formula; symmetry; system; functional; remark; result; experiment
Mo2Re2S7Se; Pm; neutral S vacancy (site 1 of 7), 24-atom cell, from the pure elements; r2SCAN+D3(BJ); -; defect formation enthalpy ΔHf 1.76 eV; -
Lu3ScCS3; Amm2, No. 38; -; r²SCAN; -; "mean density of states in a window of roughly ±0.4 eV centred on EF 0.268 states/eV per atom; mixing energy relative to Sc4CS3 and Lu4CS3 in the Cmmm structure 11.30 meV/atom"; -
YTlSeTe; P-6m2; (11-20) surface, 6.3 Å film; HSEsol; -; ionization potential 4.75 eV; -
Ti2Ir9Co; P4/mmm, No. 123; point defect Au_Ir (site 1 of 4), site fraction 1/36; GGA-PBEsol; not the ground state; ΔE_sub 0.85 eV; -
YbMn2Ge2; I4/mmm; -; r²SCAN; 4f moments left out; net magnetic moment μ 0.97 μ_B/atom; -
CdSnZnO3; P2_1/m, No. 11; -; GGA-PBEsol; -; "G_VRH 27.75 GPa; isotropic Young's modulus in the Voigt–Reuss–Hill (VRH) scheme 73.97 GPa; Poisson's ratio (Voigt–Reuss–Hill average) 0.333; vL (polycrystal) 4.013 km/s; polycrystalline transverse sound velocity 2.009 km/s"; -
NiGa3; P4_2/mnm, No. 136; -; r²SCAN; doubtful: it includes the strain energy of another functional's geometry; formation energy from the elements -0.17 eV/atom; -
Bi4Ge3O12; I-43d; -; r²SCAN; -; formation energy from the elements -1.60 eV/atom; -
Mg4NiCu(101) surface; P4/mcc, No. 124; thickness t = 8.0 Å; HSE; -; mean density of states in a window of roughly ±0.2 eV centred on EF 0.331 states/eV per atom; -
corundum-type dititanium trioxide; -; -; r2SCAN+D3(BJ)-ATM; -; mean density of states in a window of roughly ±0.4 eV centred on EF 0.527 states/eV per atom; -
AuHS; Aem2, No. 39; -; DFT-LDA; doubtful: it includes the strain energy of another functional's geometry; formation energy from the elements -0.16 eV/atom; -
Y2FePt3Si4; C222, No. 21; point defect In_Si (site 1 of 3), site fraction 1/12; HSE; -; ΔE_sub 1.14 eV; -
WCo3; I4/mmm, No. 139; -; r²SCAN; -; "mean density of states in a window of roughly ±0.2 eV centred on EF 0.478 states/eV per atom; spin polarization around the Fermi energy -16.25 %; largest single-site spin moment (m_max) 1.150 μB"; -
CdMg4O5; I-4, No. 82; -; r²SCAN; -; electron effective mass m* 0.34 mₑ; -
Hf4NiPd7Sn4; P-43m, No. 215; -; r2SCAN+rVV10; -; mean density of states in a window of roughly ±0.4 eV centred on EF 0.384 states/eV per atom; -
Cu3AgBi2O6; P2_1/c, No. 14; -; GGA-PBEsol; -; ΘD (elastic) 231.1 K; -
Cu3Au5In; Imm2; -; PET-MAD-S 1.6 (machine-learned potential); -; bulk modulus B 114 GPa; -
TeAsI; P2_1/m, No. 11; two-dimensional structure, 4-layer slab; DFT-LDA; -; ionization potential 5.41 eV; -
Pd3Pb2Se2; R-3m, No. 166; point defect Ge_Pb (6-fold site), site fraction 1/8; GGA-PBEsol; -; ΔE_sub 0.64 eV; -
lithium aluminium oxide(110) surface; I4_1/amd, No. 141; thickness t = 6.9 Å; SCAN+rVV10; -; CBM depth below vacuum 1.85 eV; -
okayamalite (Ca2B2SiO7); -; (100) surface, thickness t = 7.1 Å; HSE; -; surface energy σ 0.82 J/m²; -
hexagonal Fe3Sn; -; -; r²SCAN; -; "unit cell dimension a 5.485 Å; c-axis length 4.348 Å"; a = 5.44, c = 4.36 Å (D0_19, oxygen-stabilised phase)
Y3Ni2CuAl3(10-10) surface; P-62m, No. 189; thickness t = 12.1 Å; GGA-PBEsol; -; work function 3.12 eV; -
Pb3SnSe4(010) surface; C2/m, No. 12; thickness t = 8.6 Å; r²SCAN; -; computed band gap 1.18 eV; -
AcZn2VN4(100) surface; I-42m, No. 121; thickness t = 8.0 Å; SevenNet-0 (machine-learned potential); -; surface energy σ 0.95 J/m²; -
CuCoGaO4; Imma, No. 74; point defect Rh_Co, site fraction 1/4; rMS-RPBEl; "not the ground state; doubtful"; "mean density of states in a window of roughly ±0.4 eV centred on EF 0.334 states/eV per atom; spin polarization around the Fermi energy -54.54 %; M_tot per cell 14 μB; largest single-site spin moment (m_max) 2.771 μB"; -
Pt3Cu2Al10; I4/mmm; -; HSE03; -; mean density of states in a window of roughly ±0.4 eV centred on EF 0.321 states/eV per atom; -
Mn5FePt2Ni8; P-1, No. 2; -; r²SCAN; doubtful; average volume per atom 12.4 Å^3/atom; -
MgSc2Sn2; P4/mbm, No. 127; -; TPSS; -; mean density of states in a window of roughly ±0.4 eV centred on EF 0.510 states/eV per atom; -
In2Ga3As3Sb2; I-4m2, No. 119; -; r2SCAN0; -; "computed widest DOS gap near the Fermi level EF 1.076 eV; computed occupied-unoccupied gap 1.076 eV"; -
Sr5CaZn4(101) surface; P4/mmm, No. 123; thickness t = 11.3 Å; PET-OMAD-S (machine-learned potential); -; surface energy σ 0.59 J/m²; -
Hf3IrAl3Si2; P31m, No. 157; point defect Ge_Si, site fraction 1/6; r²SCAN; -; "unit cell dimension a 6.579 Å; c-axis length 3.973 Å; average distance from the dopant site to its 9 nearest neighbors 2.755 Å; relative change in volume per atom 0.548 %"; -